DFT results

With PBE, we obtain for the (100) face of orthorhombic Cu₂SrO₃ (Pmmn) (8.0 Å film) (remark: doubtful: the gap is so narrow that the bands may be crossed or inverted) a calculated Eg (direct) of 0.052 eV.
Calculations on a (001) film of Fe3Ni2 (about 13 Å thick ({100} on the underlying tetragonal axes), with Pt for the outermost Ni) with LDA yield a total magnetic moment per atom of 1.7 Bohr magnetons per atom.
Calculations on Bi(Ti) in rutile (TiO₂) (1 in 8) with PBEsol (remark: doubtful) yield a total magnetic moment per cell of 0.480 Bohr magnetons and a maximum local spin moment of 0.091 Bohr magnetons.
With PET-OMat-S (machine-learned potential), we obtain for the (101̄0) face of rhombohedral AlF₃ (4.3 Å film) a surface energy σ of 0.6 J m-2.
Calculations on rhombohedral Rb₂SBr₃I₃ (R3m) with PBEsol yield a volume per atom of 35 Å3/atom.
Calculations on GaAl2P3 (P3m1) with LDA yield a calculated band gap Eg of 1.4 eV.
Calculations on As(S) (next to 6 Mg) in trigonal Mg₂Cd₄S₃Se₃ (P3̄m1) (1 in 9) with vdW-DF-C09 (remark: doubtful) yield a density of states N(E) averaged over approximately EF ± 0.4 eV of 0.180 states/eV per atom.
With HSE06@PBE, we obtain for monoclinic Bi₄PO₄Cl (C2/m) a calculated band gap Eg of 0.9 eV.
With PBE, we obtain for neutral Hf(Zr) (site 2 of 2) in orthorhombic ordered Hf₀.₂₅Zr₀.₇₅O₂ (Amm2) (24-atom cell, from the pure elements) (remark: doubtful) a formation energy E_f of -0.3 eV.
With PBE+U, we obtain for CrMoO6 (Pmc21) (remark: doubtful) a directionally averaged hole effective mass (harmonic mean) of 4.375 m0.
With PBE+D3(BJ), we obtain for Sb(Te) (next to 3 Nb) in trigonal WNbSe₂Te₂ (P3m1) (1 in 8) a density of states N(E) averaged over approximately EF ± 0.4 eV of 0.457 states/eV per atom.
With r²SCAN+rVV10, we obtain for a film, in (110) orientation, of PbSe (about 13 Å thick, with Cd for the outermost Pb) a VBM depth below vacuum of 5.3 eV.
Calculations on Sn(Al) in cubic Al₂CoRu (Fm3̄m) (1 in 16) with PBEsol yield a cell parameter a of 5.846 Å, a mean distance between the dopant and its 8 nearest neighbours of 2.570 Å and a volume change per atom of 1.692 %.
Calculations on I(Se) (site 2 of 2) in hexagonal VW₃S₄Se₄ (P6̄m2) (25% I) with PBE+D3(BJ) yield a cell parameter a of 3.230 Å, a c of 25.06 Å, a mean distance between the dopant and its 3 nearest neighbours of 2.818 Å and a volume change per atom of 3.021 %.
Calculations on TaNbW2S8 (Pmm2) with r²SCAN+D3(BJ) yield a mass per unit volume of 6.659 g/cm^3, a mean nearest-neighbor separation of 2.431 Å, a cell parameter a of 3.242 Å, a b lattice parameter of 12.27 Å, a c of 5.632 Å and a mean separation ⟨d⟩ between sulfur and its 3 closest neighbors of 2.436 Å.
Calculations on InAlO3 (R32) with PBE (remark: doubtful) yield a directionally averaged hole effective mass (harmonic mean) of 1.894 m0.